With transition-state theory on ωB97M-V//r2SCAN+rVV10, we obtain for H2 adsorbed on methylated amorphous SiO2 (a model of SiOCH), with 2.8 Si-CH3 and 1.4 OH per nm², carrying the product of O-H* + Mo(C6H6)2 → O-Mo(C6H6)(C6H6·H)* (1.45 nm² supercell, gas pressure 10 Pa) (remark: not checked against measurements; one patch of a glass that a learned potential made; the slab may have a lower form) a log10 of the equilibrium fractional coverage by the intact molecule, ignoring reactions (250 °C) of -7.5. Calculations on HfCl4 adsorbed on a full inhibitor layer of aniline (bound by aniline → C6H6N* + H*; 1.7 per nm²), less one molecule per cell, on bare RuO2(110) (1.18 nm² cell, gas at 10 Pa) with transition-state theory on rev-vdW-DF2//r2SCAN+rVV10 (remark: not checked against measurements; its electronic state is in doubt; r2SCAN+rVV10's magnetism here may be an artefact; with estimated vibrations) yield a log10 of the equilibrium fractional coverage by the intact molecule, ignoring reactions (250 °C) of 0.0. With transition-state theory on optB88-vdW//r2SCAN+rVV10, we obtain for bis(ethylcyclopentadienyl)ruthenium adsorbed on a full inhibitor layer of ethanethiol (bound by EtSH → C2H5S* + ½ H2; 5.0 per nm²) on clean TiN(100) (1.78 nm² supercell, gas pressure 10 Pa) (remark: not checked against measurements; with estimated vibrations) a log10 of the equilibrium fractional coverage by the intact molecule, ignoring reactions (250 °C) of -7.5. Calculations on HfCl4 adsorbed on a full inhibitor layer of phenol (bound by phenol → C6H5O* + H*; 1.7 per nm²) on amorphous Si3N4, surface groups: 4.3 NH2/nm² + 4.3 NH/nm² (1.16 nm² supercell, gas pressure 10 Pa) with transition-state theory on HSE06-D3(BJ)//r2SCAN+rVV10 (remark: not checked against measurements; one patch of a glass that a learned potential made; the slab has a lower form; with estimated vibrations) yield a log10 of the equilibrium fractional coverage by the intact molecule, ignoring reactions (250 °C) of 0.0. Calculations on tetrakis(tert-butoxo)hafnium adsorbed on amorphous InGaZnO4 film surface with an areal OH density of 6.9/nm² (2.33 nm² supercell, gas pressure 10 Pa) with transition-state theory on rev-vdW-DF2//r2SCAN+rVV10 (remark: not checked against measurements; includes a rearrangement of the surface; one patch of a glass that a learned potential made; the adsorbed molecule has a nearly broken bond; the slab has a lower form) yield a log10 of the equilibrium fractional coverage by the intact molecule, ignoring reactions (250 °C) of 0.0. Calculations on TiI4 adsorbed on a full inhibitor layer of butanethiol (bound by BuSH → C4H9S* + ½ H2; 6.1 per nm²), less one molecule per cell, on clean Cu(111) surface (1.48 nm² supercell, gas pressure 10 Pa) with transition-state theory on r2SCAN+rVV10 (remark: not checked against measurements; with estimated vibrations) yield a log10 of the equilibrium fractional coverage by the intact molecule, ignoring reactions (400 °C) of -7.5. Calculations on MoO2Br2 adsorbed on clean W(110) surface (1.13 nm² supercell, gas pressure 10 Pa) with transition-state theory on optB88-vdW//r2SCAN+rVV10 (remark: not checked against measurements; a lower, reacted state exists) yield a log10 of the equilibrium fractional coverage by the intact molecule, ignoring reactions (250 °C) of 0.0. With transition-state theory on r2SCAN+rVV10, we obtain for tetrakis(dimethylamido)hafnium adsorbed on a full inhibitor layer of aniline (bound by aniline → C6H6N* + H*; 1.7 per nm²), less one molecule per cell, on pristine amorphous HfO2 (1.19 nm² supercell, gas pressure 10 Pa) (remark: not checked against measurements; one patch of a glass that a learned potential made; the reference layer relaxed to a lower form; with estimated vibrations) a log10 of the equilibrium fractional coverage by the intact molecule, ignoring reactions (250 °C) of 0.0.